Formula & Case & Method & Remark & Result \\
\hline
amorphous C61H39 at 1.654 g/cm³ & - & r2SCAN+rVV10 & a learned potential made the glass & calculated pressure 2.6 GPa \\
AlN glass & nitrogen self-interstitial ($\mathrm{N_{i}}$) & hybrid DFT (HSE06) & this method failed its lab check in oxides; a learned potential made the glass & standard deviation of the (+1/0) trap level above E$_{V}$ among sites 0.24 eV; standard deviation of the (0/-1) trap level above E$_{V}$ among sites 0.28 eV; standard deviation of the (-1/-2) trap level above E$_{V}$ among sites 0.70 eV; standard deviation of the (-2/-3) trap level above E$_{V}$ among sites 0.44 eV; standard deviation of the (+1/-1) trap level above E$_{V}$ among sites 0.22 eV; standard deviation of the (-1/-3) trap level above E$_{V}$ among sites 0.50 eV \\
titanium yttrium oxide glass (Ti$_{0.64}$Y$_{0.36}$O$_{1.82}$) & - & r2SCAN+rVV10 & a learned potential made the glass & average BEC of O -2.52 e; average BEC of Ti 4.88 e; average BEC of Y 4.07 e \\
Se-Sb-Ge glass (45 at.% Sb and 6 at.% Ge, balance Se) & - & r2SCAN+rVV10 & a learned potential made the glass & harmonic specific heat at 500 K 0.252 kJ/(kg K); harmonic specific heat at 600 K 0.253 kJ/(kg K) \\